crystal	space group	case	theory	result
WC-type RuB	-	W_Ru defect, 1/18 substitution	MS-PBEl	near-Fermi-level density of states (DOS, window half-width ≈ 0.4 eV) 0.318 states/eV per atom
Mg2LaZn4	I4/mmm	-	optB86b-vdW	near-Fermi-level density of states (DOS, window half-width ≈ 0.4 eV) 0.488 states/eV per atom
YScInAl	P4mm	Hg_In defect, 1/8 substitution	DFT-HSE06	near-Fermi-level density of states (DOS, window half-width ≈ 0.4 eV) 0.445 states/eV per atom
Pt5Au	P4/mmm	-	DFT-r2SCAN	near-Fermi-level density of states (DOS, window half-width ≈ 0.4 eV) 1.250 states/eV per atom
Co6PdPtNi	Cm	-	vdW-DF2	near-Fermi-level density of states (DOS, window half-width ≈ 0.4 eV) 1.179 states/eV per atom; electron spin polarization in an energy window around E_F -52.28 %; highest spin moment of any atom 1.654 μB
MoNi14Ga	P4/mmm	Cu_Ni defect (site 1 of 5), 1/28 substitution	DFT-r2SCAN	near-Fermi-level density of states (DOS, window half-width ≈ 0.4 eV) 0.958 states/eV per atom; electron spin polarization in an energy window around E_F -53.48 %; net spin magnetization integrated over the cell 11.06 μB; highest spin moment of any atom 0.965 μB
MoVS2Se2	P-6m2	Se_S^0 defect, supercell of 24 atoms	DFT-HSE06	near-Fermi-level density of states (DOS, window half-width ≈ 0.4 eV) 0.144 states/eV per atom; electron spin polarization in an energy window around E_F 24.49 %; net spin magnetization integrated over the cell 4.077 μB; highest spin moment of any atom 1.192 μB
YPtZnAl2	I4mm	Al_Pt^0 defect, supercell of 25 atoms	DFT-r2SCAN	near-Fermi-level density of states (DOS, window half-width ≈ 0.4 eV) 0.397 states/eV per atom